Calculated properties

| Compound | Space group | Functional | Result |
|---|---|---|---|
| Li6Eu5Sn9 | Cmcm | r²SCAN | Sn 5p orbital occupancy per atom 3.0; DOS-weighted average of E − E_F over occupied Sn 5p states -2.17 eV |
| Cs2MnVSe4 | Fddd | r2SCAN+rVV10 | Se 4p orbital occupancy per atom 4.8; centroid of the occupied Se 4p PDOS (E_VBM = 0) -2.63 eV |
| LaAgIn | Imm2 | r²SCAN | In 5s orbital occupancy per atom 1.2; DOS-weighted average of E − E_F over occupied In 5s states -5.69 eV; In 5p orbital occupancy per atom 2.4; DOS-weighted average of E − E_F over occupied In 5p states -1.81 eV |
| YMgAu2 | Fm-3m | r²SCAN | Y 4d orbital occupancy per atom 2.5; DOS-weighted average of E − E_F over occupied Y 4d states -2.71 eV; Au 5d orbital occupancy per atom 9.7; DOS-weighted average of E − E_F over occupied Au 5d states -4.91 eV |
| Sc11In9Ga4 | Cmmm | r²SCAN | Sc 3d orbital occupancy per atom 1.9; DOS-weighted average of E − E_F over occupied Sc 3d states -1.66 eV; In 5s orbital occupancy per atom 1.1; DOS-weighted average of E − E_F over occupied In 5s states -6.12 eV; In 5p orbital occupancy per atom 2.3; DOS-weighted average of E − E_F over occupied In 5p states -2.87 eV |
| Ca2Rh4InAs3 | P-4m2 | r²SCAN | Rh 4d orbital occupancy per atom 8.4; DOS-weighted average of E − E_F over occupied Rh 4d states -2.71 eV; In 5s orbital occupancy per atom 1.2; DOS-weighted average of E − E_F over occupied In 5s states -6.26 eV; In 5p orbital occupancy per atom 2.1; As 4s orbital occupancy per atom 1.6 |
| C8H8N2O4S2 | P-1 | r2SCAN+rVV10 | C 2p orbital occupancy per atom 2.9; centroid of the occupied C 2p PDOS (E_VBM = 0) -4.02 eV; H 1s orbital occupancy per atom 0.6; centroid of the occupied H 1s PDOS (E_VBM = 0) -4.96 eV; O 2p orbital occupancy per atom 4.8; centroid of the occupied O 2p PDOS (E_VBM = 0) -2.91 eV |
| GeVSe4 | P2/m | r2SCAN+rVV10 | Ge 4s orbital occupancy per atom 1.4; DOS-weighted average of E − E_F over occupied Ge 4s states -8.77 eV; Ge 4p orbital occupancy per atom 2.2; V 3d orbital occupancy per atom 3.7; DOS-weighted average of E − E_F over occupied V 3d states -1.96 eV; Se 4p orbital occupancy per atom 4.4 |
| UTe4Cl6 | C2/m | r2SCAN+rVV10 | U 6d orbital occupancy per atom 2.2; U 5f orbital occupancy per atom 2.8; DOS-weighted average of E − E_F over occupied U 5f states -1.14 eV; Te 5s orbital occupancy per atom 1.9; DOS-weighted average of E − E_F over occupied Te 5s states -11.48 eV; Te 5p orbital occupancy per atom 3.7 |
| La3YMn4Si4 | P4mm | r²SCAN | Mn 3d orbital occupancy per atom 5.6; DOS-weighted average of E − E_F over occupied Mn 3d states -3.29 eV; Si 3p orbital occupancy per atom 3.3; DOS-weighted average of E − E_F over occupied Si 3p states -2.66 eV |
| YRuSn | Pnma | r²SCAN | Y 4d orbital occupancy per atom 2.0; DOS-weighted average of E − E_F over occupied Y 4d states -2.09 eV; Ru 4d orbital occupancy per atom 7.6; DOS-weighted average of E − E_F over occupied Ru 4d states -1.68 eV; Sn 5s orbital occupancy per atom 1.3; DOS-weighted average of E − E_F over occupied Sn 5s states -7.93 eV |
| CaPbZnCl6 | P-31c | r2SCAN+rVV10 | Pb 6s orbital occupancy per atom 2.0; centroid of the occupied Pb 6s PDOS (E_VBM = 0) -5.86 eV; Pb 6p orbital occupancy per atom 1.2; Zn 3d orbital occupancy per atom 10; centroid of the occupied Zn 3d PDOS (E_VBM = 0) -5.26 eV; Cl 3p orbital occupancy per atom 5.6 |
| LaTiSiO5 | C2/c | r2SCAN+U | Si 3p orbital occupancy per atom 0.8; centroid of the occupied Si 3p PDOS (E_VBM = 0) -6.49 eV; O 2p orbital occupancy per atom 5.0; centroid of the occupied O 2p PDOS (E_VBM = 0) -4.72 eV |
| Hf2AuAl2 | C2/m | r²SCAN | Hf 5d orbital occupancy per atom 3.1; DOS-weighted average of E − E_F over occupied Hf 5d states -1.91 eV; Au 5d orbital occupancy per atom 9.5; DOS-weighted average of E − E_F over occupied Au 5d states -5.91 eV; Al 3p orbital occupancy per atom 2.5; DOS-weighted average of E − E_F over occupied Al 3p states -3.01 eV |
| ZrTi2Ni2Pd2As4 | Pm | r²SCAN | Zr 4d orbital occupancy per atom 3.2; DOS-weighted average of E − E_F over occupied Zr 4d states -3.07 eV; Ti 3d orbital occupancy per atom 2.9; DOS-weighted average of E − E_F over occupied Ti 3d states -2.25 eV; Ni 3d orbital occupancy per atom 8.9; DOS-weighted average of E − E_F over occupied Ni 3d states -2.13 eV |
| Ag2AuZn3 | Fmmm | r²SCAN | Ag 4d orbital occupancy per atom 9.9; DOS-weighted average of E − E_F over occupied Ag 4d states -5.10 eV; Au 5d orbital occupancy per atom 9.8; DOS-weighted average of E − E_F over occupied Au 5d states -4.95 eV; Zn 3d orbital occupancy per atom 10; DOS-weighted average of E − E_F over occupied Zn 3d states -7.79 eV |
| LaNiZn | P-62m | r²SCAN | La 5d orbital occupancy per atom 2.6; DOS-weighted average of E − E_F over occupied La 5d states -2.14 eV; La 4f orbital occupancy per atom 0.2; DOS-weighted average of E − E_F over occupied La 4f states -1.42 eV; Ni 3d orbital occupancy per atom 8.9; DOS-weighted average of E − E_F over occupied Ni 3d states -1.76 eV |
| SrLaGa4 | P6/mmm | r²SCAN | La 5d orbital occupancy per atom 2.0; DOS-weighted average of E − E_F over occupied La 5d states -1.99 eV; La 4f orbital occupancy per atom 0.1; DOS-weighted average of E − E_F over occupied La 4f states -1.41 eV; Ga 4s orbital occupancy per atom 1.0; DOS-weighted average of E − E_F over occupied Ga 4s states -6.57 eV |
| ZnZr(SO4)3 | R3c | r²SCAN | O 2p orbital occupancy per atom 4.9; centroid of the occupied O 2p PDOS (E_VBM = 0) -3.04 eV |
| LaIr2GaP | P4/nmm | r²SCAN | La 5d orbital occupancy per atom 2.2; DOS-weighted average of E − E_F over occupied La 5d states -3.23 eV; La 4f orbital occupancy per atom 0.2; DOS-weighted average of E − E_F over occupied La 4f states -2.16 eV; Ir 5d orbital occupancy per atom 7.9; DOS-weighted average of E − E_F over occupied Ir 5d states -3.27 eV |
| BaSrInSn | Amm2 | r²SCAN | Ba 5p orbital occupancy per atom 6.0; DOS-weighted average of E − E_F over occupied Ba 5p states -13.92 eV; In 5s orbital occupancy per atom 1.5; DOS-weighted average of E − E_F over occupied In 5s states -5.06 eV; In 5p orbital occupancy per atom 2.8; DOS-weighted average of E − E_F over occupied In 5p states -1.38 eV |
| TiV2Re3 | P4/mmm | r²SCAN | Ti 3d orbital occupancy per atom 2.9; DOS-weighted average of E − E_F over occupied Ti 3d states -2.14 eV; V 3d orbital occupancy per atom 3.9; DOS-weighted average of E − E_F over occupied V 3d states -2.42 eV; Re 5d orbital occupancy per atom 6.0; DOS-weighted average of E − E_F over occupied Re 5d states -2.76 eV |
| SmNi2Sb2 | P4/nmm | r²SCAN | Sb 5p orbital occupancy per atom 3.6; DOS-weighted average of E − E_F over occupied Sb 5p states -4.06 eV |
| Mo2Mn4Al3C3 | C2/c | r²SCAN | Mo 4d orbital occupancy per atom 5.2; DOS-weighted average of E − E_F over occupied Mo 4d states -3.54 eV; Mn 3d orbital occupancy per atom 5.6; DOS-weighted average of E − E_F over occupied Mn 3d states -2.71 eV; Al 3p orbital occupancy per atom 2.3; DOS-weighted average of E − E_F over occupied Al 3p states -3.88 eV |